Calculated properties

| Compound | Space group | System | Method | Remark | Result |
|---|---|---|---|---|---|
| TeSe<sub>2</sub> | C2, no. 5 | +1.6% uniaxial deformation along [010] | r²SCAN+D3(BJ) | - | lowest Γ-point phonon frequency excluding acoustic modes (imaginary reported as negative) 101.7 1/cm |
| CsBeAs | P6<sub>3</sub>/mmc, no. 194 | - | r2SCAN meta-GGA | doubtful | total (electronic + ionic) dielectric constant 10.9 |